[r2SCAN+rVV10] SnCl3 [R-3c]: current spin polarization P (majority minus minority) = 0.00 %, rms electron velocity at the Fermi level = 3.69 10⁵ m/s, smallest principal value of the plasma frequency tensor = 2.12 eV, product of bulk resistivity and electron mean free path = 37.7 10⁻¹⁶ Ω m², best-axis ρλ product = 31.2 10⁻¹⁶ Ω m², ρλ figure of merit along the least favorable axis = 42.1 10⁻¹⁶ Ω m²
[r2SCAN meta-GGA] filled skutterudite YFe4P12: current spin polarization P (majority minus minority) = 0.00 %, smallest principal value of the plasma frequency tensor = 1.60 eV, ω_p (maximum over directions) = 1.60 eV, product of bulk resistivity and electron mean free path = 38.7 10⁻¹⁶ Ω m², best-axis ρλ product = 38.7 10⁻¹⁶ Ω m², ρλ figure of merit along the least favorable axis = 38.7 10⁻¹⁶ Ω m²
[r2SCAN meta-GGA] Ca2Zn3Al5 [Ibam]: current spin polarization P (majority minus minority) = 0.00 %, smallest principal value of the plasma frequency tensor = 3.55 eV, ω_p (maximum over directions) = 5.18 eV, product of bulk resistivity and electron mean free path = 19.2 10⁻¹⁶ Ω m², best-axis ρλ product = 16.1 10⁻¹⁶ Ω m², ρλ figure of merit along the least favorable axis = 26.9 10⁻¹⁶ Ω m²
[r2SCAN+rVV10] Cu3Sn [P63/mmc]: current spin polarization P (majority minus minority) = 0.00 %, rms electron velocity at the Fermi level = 10.73 10⁵ m/s, smallest principal value of the plasma frequency tensor = 7.31 eV, product of bulk resistivity and electron mean free path = 10.0 10⁻¹⁶ Ω m², best-axis ρλ product = 9.7 10⁻¹⁶ Ω m², ρλ figure of merit along the least favorable axis = 10.1 10⁻¹⁶ Ω m²
[r2SCAN meta-GGA] Ta3BC2 [Cmcm]: current spin polarization P (majority minus minority) = 0.00 %, smallest principal value of the plasma frequency tensor = 1.76 eV, ω_p (maximum over directions) = 5.56 eV, product of bulk resistivity and electron mean free path = 17.5 10⁻¹⁶ Ω m², best-axis ρλ product = 11.8 10⁻¹⁶ Ω m², ρλ figure of merit along the least favorable axis = 85.9 10⁻¹⁶ Ω m²
[r2SCAN+rVV10] Nd5Bi3 [P63/mcm]: current spin polarization P (majority minus minority) = 0.00 %, rms electron velocity at the Fermi level = 3.33 10⁵ m/s, smallest principal value of the plasma frequency tensor = 2.02 eV, product of bulk resistivity and electron mean free path = 23.8 10⁻¹⁶ Ω m², best-axis ρλ product = 13.5 10⁻¹⁶ Ω m², ρλ figure of merit along the least favorable axis = 38.4 10⁻¹⁶ Ω m²
[r2SCAN meta-GGA] HgSn4 [P6/mmm]: current spin polarization P (majority minus minority) = 0.00 %, smallest principal value of the plasma frequency tensor = 8.02 eV, ω_p (maximum over directions) = 8.79 eV, product of bulk resistivity and electron mean free path = 9.5 10⁻¹⁶ Ω m², best-axis ρλ product = 9.1 10⁻¹⁶ Ω m², ρλ figure of merit along the least favorable axis = 10.4 10⁻¹⁶ Ω m²
[r2SCAN meta-GGA] NdNiSb2 [P4/nmm]: current spin polarization P (majority minus minority) = 0.00 %, smallest principal value of the plasma frequency tensor = 2.20 eV, ω_p (maximum over directions) = 4.28 eV, product of bulk resistivity and electron mean free path = 18.6 10⁻¹⁶ Ω m², best-axis ρλ product = 14.5 10⁻¹⁶ Ω m², ρλ figure of merit along the least favorable axis = 42.7 10⁻¹⁶ Ω m²
[r2SCAN meta-GGA] NaCaN4 [I41/amd]: current spin polarization P (majority minus minority) = 0.00 %, smallest principal value of the plasma frequency tensor = 2.07 eV, ω_p (maximum over directions) = 2.40 eV, product of bulk resistivity and electron mean free path = 29.7 10⁻¹⁶ Ω m², best-axis ρλ product = 25.1 10⁻¹⁶ Ω m², ρλ figure of merit along the least favorable axis = 32.7 10⁻¹⁶ Ω m²
[r2SCAN+rVV10] SrCa3Al2Ge2O12 [P-4m2]: current spin polarization P (majority minus minority) = -36 %, rms electron velocity at the Fermi level = 2.56 10⁵ m/s, smallest principal value of the plasma frequency tensor = 2.50 eV, product of bulk resistivity and electron mean free path = 20.3 10⁻¹⁶ Ω m², best-axis ρλ product = 20.3 10⁻¹⁶ Ω m², ρλ figure of merit along the least favorable axis = 20.3 10⁻¹⁶ Ω m²
[r2SCAN+rVV10] HgCd2 [I4/mmm]: current spin polarization P (majority minus minority) = 0.00 %, rms electron velocity at the Fermi level = 14.00 10⁵ m/s, smallest principal value of the plasma frequency tensor = 7.77 eV, product of bulk resistivity and electron mean free path = 11.0 10⁻¹⁶ Ω m², best-axis ρλ product = 10.9 10⁻¹⁶ Ω m², ρλ figure of merit along the least favorable axis = 11.3 10⁻¹⁶ Ω m²
[r2SCAN meta-GGA] NdOs2 [P63/mmc]: current spin polarization P (majority minus minority) = 0.00 %, smallest principal value of the plasma frequency tensor = 3.84 eV, ω_p (maximum over directions) = 3.90 eV, product of bulk resistivity and electron mean free path = 11.6 10⁻¹⁶ Ω m², best-axis ρλ product = 10.8 10⁻¹⁶ Ω m², ρλ figure of merit along the least favorable axis = 12.0 10⁻¹⁶ Ω m²
[r2SCAN meta-GGA] NbAu4 [I4/mmm]: current spin polarization P (majority minus minority) = 0.00 %, smallest principal value of the plasma frequency tensor = 5.03 eV, ω_p (maximum over directions) = 6.61 eV, product of bulk resistivity and electron mean free path = 10.3 10⁻¹⁶ Ω m², best-axis ρλ product = 9.1 10⁻¹⁶ Ω m², ρλ figure of merit along the least favorable axis = 13.8 10⁻¹⁶ Ω m²
[r2SCAN+rVV10] TaPd2 [Immm]: current spin polarization P (majority minus minority) = 0.00 %, rms electron velocity at the Fermi level = 5.72 10⁵ m/s, smallest principal value of the plasma frequency tensor = 3.84 eV, product of bulk resistivity and electron mean free path = 9.4 10⁻¹⁶ Ω m², best-axis ρλ product = 7.0 10⁻¹⁶ Ω m², ρλ figure of merit along the least favorable axis = 19.1 10⁻¹⁶ Ω m²
[r2SCAN meta-GGA] Cu7Ge [Pmn21]: current spin polarization P (majority minus minority) = 0.00 %, smallest principal value of the plasma frequency tensor = 5.38 eV, ω_p (maximum over directions) = 5.72 eV, product of bulk resistivity and electron mean free path = 13.2 10⁻¹⁶ Ω m², best-axis ρλ product = 12.2 10⁻¹⁶ Ω m², ρλ figure of merit along the least favorable axis = 14.1 10⁻¹⁶ Ω m²
[r2SCAN meta-GGA] In4Te3 [R-3m]: current spin polarization P (majority minus minority) = 0.00 %, smallest principal value of the plasma frequency tensor = 4.41 eV, ω_p (maximum over directions) = 5.09 eV, product of bulk resistivity and electron mean free path = 16.6 10⁻¹⁶ Ω m², best-axis ρλ product = 15.5 10⁻¹⁶ Ω m², ρλ figure of merit along the least favorable axis = 19.1 10⁻¹⁶ Ω m²
[r2SCAN meta-GGA] TiNbS3 [R-3]: current spin polarization P (majority minus minority) = 0.00 %, smallest principal value of the plasma frequency tensor = 1.59 eV, ω_p (maximum over directions) = 2.26 eV, product of bulk resistivity and electron mean free path = 29.5 10⁻¹⁶ Ω m², best-axis ρλ product = 24.9 10⁻¹⁶ Ω m², ρλ figure of merit along the least favorable axis = 46.5 10⁻¹⁶ Ω m²
[r2SCAN+rVV10] ScTiH4 [P4/mmm]: current spin polarization P (majority minus minority) = 0.00 %, rms electron velocity at the Fermi level = 3.19 10⁵ m/s, smallest principal value of the plasma frequency tensor = 1.32 eV, product of bulk resistivity and electron mean free path = 72.9 10⁻¹⁶ Ω m², best-axis ρλ product = 51.1 10⁻¹⁶ Ω m², ρλ figure of merit along the least favorable axis = 92.6 10⁻¹⁶ Ω m²
[r2SCAN+rVV10] CsSn2Cl6 [Fm-3m]: current spin polarization P (majority minus minority) = 0.00 %, rms electron velocity at the Fermi level = 8.31 10⁵ m/s, smallest principal value of the plasma frequency tensor = 2.83 eV, product of bulk resistivity and electron mean free path = 51.5 10⁻¹⁶ Ω m², best-axis ρλ product = 51.5 10⁻¹⁶ Ω m², ρλ figure of merit along the least favorable axis = 51.5 10⁻¹⁶ Ω m²
[r2SCAN+rVV10] InBi [P4/nmm]: current spin polarization P (majority minus minority) = 0.00 %, rms electron velocity at the Fermi level = 7.94 10⁵ m/s, smallest principal value of the plasma frequency tensor = 2.93 eV, product of bulk resistivity and electron mean free path = 32.4 10⁻¹⁶ Ω m², best-axis ρλ product = 29.3 10⁻¹⁶ Ω m², ρλ figure of merit along the least favorable axis = 40.8 10⁻¹⁶ Ω m²
[r2SCAN+rVV10] SbI4 [P-43m]: current spin polarization P (majority minus minority) = 0.00 %, rms electron velocity at the Fermi level = 4.85 10⁵ m/s, smallest principal value of the plasma frequency tensor = 2.44 eV, product of bulk resistivity and electron mean free path = 40.1 10⁻¹⁶ Ω m², best-axis ρλ product = 40.1 10⁻¹⁶ Ω m², ρλ figure of merit along the least favorable axis = 40.1 10⁻¹⁶ Ω m²
[r2SCAN meta-GGA] Ho2Al [Pnma]: current spin polarization P (majority minus minority) = 0.00 %, smallest principal value of the plasma frequency tensor = 2.20 eV, ω_p (maximum over directions) = 2.81 eV, product of bulk resistivity and electron mean free path = 23.8 10⁻¹⁶ Ω m², best-axis ρλ product = 20.3 10⁻¹⁶ Ω m², ρλ figure of merit along the least favorable axis = 30.9 10⁻¹⁶ Ω m²
[r2SCAN+rVV10] MgIn4N5 [I-4]: current spin polarization P (majority minus minority) = 0.00 %, rms electron velocity at the Fermi level = 3.05 10⁵ m/s, smallest principal value of the plasma frequency tensor = 2.63 eV, product of bulk resistivity and electron mean free path = 22.3 10⁻¹⁶ Ω m², best-axis ρλ product = 22.2 10⁻¹⁶ Ω m², ρλ figure of merit along the least favorable axis = 22.4 10⁻¹⁶ Ω m²
[r2SCAN meta-GGA] Sc3S4 [C2/m]: current spin polarization P (majority minus minority) = 0.00 %, smallest principal value of the plasma frequency tensor = 2.73 eV, ω_p (maximum over directions) = 3.63 eV, product of bulk resistivity and electron mean free path = 25.6 10⁻¹⁶ Ω m², best-axis ρλ product = 18.6 10⁻¹⁶ Ω m², ρλ figure of merit along the least favorable axis = 33.2 10⁻¹⁶ Ω m²
[r2SCAN meta-GGA] TaRe3C2 [P-6m2]: current spin polarization P (majority minus minority) = 0.00 %, smallest principal value of the plasma frequency tensor = 2.95 eV, ω_p (maximum over directions) = 4.16 eV, product of bulk resistivity and electron mean free path = 14.8 10⁻¹⁶ Ω m², best-axis ρλ product = 12.9 10⁻¹⁶ Ω m², ρλ figure of merit along the least favorable axis = 21.3 10⁻¹⁶ Ω m²
[r2SCAN meta-GGA] L12 AgAu3 [Pm-3m]: current spin polarization P (majority minus minority) = 0.00 %, smallest principal value of the plasma frequency tensor = 8.53 eV, ω_p (maximum over directions) = 8.53 eV, product of bulk resistivity and electron mean free path = 9.6 10⁻¹⁶ Ω m², best-axis ρλ product = 9.6 10⁻¹⁶ Ω m², ρλ figure of merit along the least favorable axis = 9.6 10⁻¹⁶ Ω m²
[r2SCAN+rVV10] Bi2Te [P-3m1]: current spin polarization P (majority minus minority) = 0.00 %, rms electron velocity at the Fermi level = 5.54 10⁵ m/s, smallest principal value of the plasma frequency tensor = 0.52 eV, product of bulk resistivity and electron mean free path = 335.8 10⁻¹⁶ Ω m², best-axis ρλ product = 252.2 10⁻¹⁶ Ω m², ρλ figure of merit along the least favorable axis = 995.9 10⁻¹⁶ Ω m²
[r2SCAN+D4] YBi2Se4 [R-3m]: current spin polarization P (majority minus minority) = 0.00 %, rms electron velocity at the Fermi level = 3.55 10⁵ m/s, plasma frequency along the a axis = 2.77 eV, Drude plasma frequency for E ∥ b = 2.77 eV, plasma frequency along the c axis = 1.29 eV, smallest principal value of the plasma frequency tensor = 1.29 eV
[r2SCAN meta-GGA] Pt2Si [P63/mmc]: current spin polarization P (majority minus minority) = 0.00 %, smallest principal value of the plasma frequency tensor = 4.72 eV, ω_p (maximum over directions) = 5.45 eV, product of bulk resistivity and electron mean free path = 13.4 10⁻¹⁶ Ω m², best-axis ρλ product = 13.3 10⁻¹⁶ Ω m², ρλ figure of merit along the least favorable axis = 13.5 10⁻¹⁶ Ω m²
[r2SCAN+rVV10] defect pyrochlore CsW2O6: current spin polarization P (majority minus minority) = 100 %, rms electron velocity at the Fermi level = 1.05 10⁵ m/s, smallest principal value of the plasma frequency tensor = 1.01 eV, product of bulk resistivity and electron mean free path = 59.0 10⁻¹⁶ Ω m², best-axis ρλ product = 59.0 10⁻¹⁶ Ω m², ρλ figure of merit along the least favorable axis = 59.0 10⁻¹⁶ Ω m²
[r2SCAN meta-GGA] Au3Hg [P63/mmc]: current spin polarization P (majority minus minority) = 0.00 %, smallest principal value of the plasma frequency tensor = 7.36 eV, ω_p (maximum over directions) = 8.87 eV, product of bulk resistivity and electron mean free path = 10.3 10⁻¹⁶ Ω m², best-axis ρλ product = 8.7 10⁻¹⁶ Ω m², ρλ figure of merit along the least favorable axis = 11.4 10⁻¹⁶ Ω m²
[r2SCAN meta-GGA] LaRhSn [P-62m]: current spin polarization P (majority minus minority) = 0.00 %, smallest principal value of the plasma frequency tensor = 2.59 eV, ω_p (maximum over directions) = 2.92 eV, product of bulk resistivity and electron mean free path = 20.7 10⁻¹⁶ Ω m², best-axis ρλ product = 17.5 10⁻¹⁶ Ω m², ρλ figure of merit along the least favorable axis = 22.9 10⁻¹⁶ Ω m²